Simulation summary

Ru(OH)(ads) → RuO(ads) + H(ads) on the Ru(0001) surface / harmonic transition-state theory on optB88-vdW//rev-vdW-DF2 (remark: the same calculation in rev-vdW-DF2 missed its lab check on barriers) / base-10 logarithm of the forward reaction rate constant in s⁻¹ at 200 °C: -0.6 / base-10 logarithm of the forward reaction rate constant in s⁻¹ at 300 °C: 1.6 / base-10 logarithm of the forward reaction rate constant in s⁻¹ at 400 °C: 3.1 / log10 of the reverse rate constant in s⁻¹ at 300 °C, per site at unit coverages: 2.8